Computed values

crystal, space group, theory, volume per atom [Å3/atom]
Ge2HfO8Ti, Pm, PBEsol, 17.1